Calculated properties

PrUP₂ [P4/mmm, #123] was studied in DFT-r2SCAN (remark: 4f levels left out), where its computed energy band gap equals 0.00 eV.